Crystal & Space group & Case & Method & Remark & Result \\
\hline
silicon (100) surface (2×1) whose dimers each carry one hydrogen atom and one OH group, with all the groups on the same side of the row & - & Mo atom (in C12H31MoN4; bonded to 4 N, and to O of the surface) of reacted Mo(NtBu)2(NMe2)2 (turned into C12H31MoN4 (with H from the slab, on O)), surface coverage 0.42 nm⁻² & r2SCAN+rVV10 & the surface is metastable, as it has a lower form; other products may be lower & shortest Mo–N bond length 1.75 angstrom; max. Mo-N bond distance 2.30 angstrom; distance from adsorbate Mo to the bonded surface O atom 1.99 angstrom; height above the topmost non-hydrogen atom of the adsorbate-free surface 2.0 angstrom \\
amorphous oxide of Ga and Zn in the atomic ratio 1:1 & - & O atom (bonded to 2 Ga and 1 Zn; 3.21 Å from the defect) at an O vacancy with one H 3.9 Å away (charge -1; as H on metal; the missing O was bonded to 3 Ga; the metals nearest to the vacant site are Ga at 1.3 Å, Ga at 1.5 Å, Zn at 1.8 Å, Zn at 3.2 Å and Zn at 3.3 Å) & r2SCAN & not checked against measurements; a learned potential made the glass; metals trap two of the electrons; without the cell's charged background, about 0.2 eV higher per unit of positive charge; with the core hole its sign may differ & initial-state oxygen 1s core-electron binding energy minus its mean value in the film without defects 0.00 eV; ΔE_B(O 1s, initial state) with respect to the same site in the defect-free cell 0.14 eV \\
baddeleyite-type hafnium dioxide & - & sulfur substitutional on oxygen next to a lutetium substitutional on hafnium, defect charge +3, O site with CN = 3, C1 point symmetry & RPBE at r2SCAN's lattice & - & average distance between the defect S atom and 2 neighboring O atoms 1.605 angstrom \\
amorphous In-Ga-Zn oxide (In:Ga:Zn = 5:1:3) & - & In atom (bonded to 5 O; 3.41 Å from the defect) at an O vacancy holding two H (charge +2; as one H on metal and a hydroxyl; the missing O was bonded to 2 In, 1 Ga and 1 Zn; nearest metals In at 2.2 Å, Zn at 2.2 Å, In at 2.3 Å, Ga at 2.3 Å and In at 3.4 Å) & HSE06 on r2SCAN geometries & such values missed their lab check, which had only other elements; a learned potential made the glass & ¹¹⁵In quadrupole coupling C_Q (eQV_zz/h) 343 MHz \\
Li/Ta co-doped rocksalt GaN with 8.33% Li and 8.33% Ta on the cation sites & - & fully relaxed Ga₄₀Li₄Ta₄N₄₈ supercell, one special quasi-random structure & r2SCAN+rVV10 & - & effective coordination number of gallium 5.8; mean interatomic distance from Ga to its bonded neighbors 2.102 angstrom; effective coordination number of tantalum 5.6; mean interatomic distance from Ta to its bonded neighbors 2.075 angstrom; effective coordination number of lithium 5.9; mean interatomic distance from Li to its bonded neighbors 2.217 angstrom \\
[RuBr₂(H₂O)₄]+ in aqueous media & - & S = 1/2 state in an octahedral environment & ωB97M-V/SMD//B3LYP-D4 with no outer waters & - & lowest Ru–Br Wiberg bond index 0.69; highest ruthenium–bromine Wiberg bond order 0.70; minimum ruthenium–water Wiberg bond index 0.29; WBI_max(Ru–OH₂) 0.33 \\
a-In–Ga–Zn–O with cation ratio In:Ga:Zn = 3:2:1 & - & Ga atom (bonded to 4 O at 1.84 to 1.91 Å), defect-free quenched configuration #5 & r2SCAN & such values missed their lab check; a learned potential made the glass & ⁷¹Ga C_Q 15.1 MHz; η (EFG) 0.28 \\
hydroxylated α-Al₂O₃(0001) surface bearing 15.3 bridging OH per nm² & - & reaction O-H* + O-Al(NMe2)2* → (O)2Al(NMe2)* + HNMe2 (later ligand exchange; following O-H* + Al(NMe2)3 → O-Al(NMe2)2* + HNMe2; the grafted Al is bonded to one O and one OH of the surface), 1.37 nm² supercell & r2SCAN+rVV10 & - & slab HOMO energy vs. vacuum after reaction (any gas-phase product removed) -4.63 eV; vacuum-referenced LUMO level of the slab after the step and desorption of any gaseous product -0.85 eV; Δμ_z per cell (z outward, surface after the step minus surface before, any gaseous product removed) -0.21 e Å \\
pristine Mo(110) slab & - & band of the antisymmetric C-H stretch of CH3 bonded to N (2 modes per cell) at the reacting site after the step SiMe3(NMe2) → SiMe3* + NMe2*, cell area 1.1 nm² & PBEsol & such values missed their lab check in r2SCAN+rVV10; the product may have lower forms & mean harmonic wavenumber weighted by IR intensity 2942 cm⁻¹ \\
h-BN & P63/mmc & Si on B's site next to interstitial H, at the measured lattice, charge +1, spin 1/2, about Cs symmetry, nucleus: Si with 3 N at 1.69 to 1.80 Å, part of the defect and with the most spin & r2SCAN on HSE06 geometries & this charge is never the stable one; the isotropic part lacks core polarization & ²⁹Si a_iso -1014 MHz; anisotropic ²⁹Si hyperfine constant b (A∥ = a + 2b) -62.8 MHz \\
cubic yttrium(III) oxide & - & ruthenium in an interstitial position, at the energy minimum of the migration path & HSE06 & the supercell may bias an open shell's anisotropy; not checked against measurements & lowest eigenvalue of the elastic dipole tensor in charge state +2, with the Fermi level at the VBM (positive for lattice expansion) 3.9 eV; P_2 (principal elastic dipole components ordered P_1 ≤ P_2 ≤ P_3, positive = expansive), q = +2, E_F = E_VBM 3.9 eV; P_max(q = +2, E_F = E_VBM), largest eigenvalue of the elastic dipole tensor (positive = expansion) 10.5 eV \\
anatase titania & #141 & nickel substitutional on titanium, total magnetic moment 1 μB for q = -1 and 2 μB for q = -2 & HSE06 & - & configuration coordinate displacement ΔQ for the -1/-2 transition 1.95 amu^½ Å; largest shift in atomic position between the relaxed -1 and -2 charge states 0.24 angstrom \\
gaseous V(NHMe)4 & - & name: tetrakis(methylamido)vanadium & binary-encounter-Bethe (BEB) theory on G0W0 levels//ωB97X-D3(BJ) & not checked against measurements & total electron-impact ionization cross section at 8 eV 0.0259 Å²; total electron-impact ionization cross section at 10 eV 0.989 Å²; total electron-impact ionization cross section at 12 eV 2.42 Å²; total electron-impact ionization cross section at 15 eV 5.39 Å²; total electron-impact ionization cross section at 20 eV 11.6 Å²; total electron-impact ionization cross section at 30 eV 20.3 Å² \\
uncovered (0001) surface of the hexagonal phase of La₂O₃ & - & ordered monolayer of the amine C12H27N (R-NH2 → RNH2*, R = dodecyl), 3.74 × 10¹⁴ molecules/cm², 2 per cell & optB88-vdW on rev-vdW-DF2 geometries & not checked against measurements & monolayer formation energy per molecule from the uncoated substrate and the vapor (negative values favorable) -2.11 eV \\
a 4-atom Rh cluster on θ-TaN(0001), with a full layer of NH in the places of the next N & - & lowest form found, unreacted with the surface & PBEsol & the same calculation in r2SCAN+rVV10 missed its lab check; includes a change of depth between the clusters; the intact adatom is only metastable; rests on an intact structure that is metastable against reacting with the surface; an idealized termination & adatom detachment energy (one atom, final state an isolated adatom) -0.91 eV \\
reaction Sc(N(CH3)2)3* → Sc(N(CH3)2)2* + N(CH3)2* on Al/Sc-terminated Al3Sc(111) precovered with 15.3 Al per nm² & - & surface cell area 2.03 nm² & RPBE//rev-vdW-DF2 & the surface itself rearranges; only an estimate, as no saddle converged & E_TS relative to the gas-phase reactant -1.53 eV; change in apparent activation energy relative to the clean surface, both measured from the gas phase -1.26 eV \\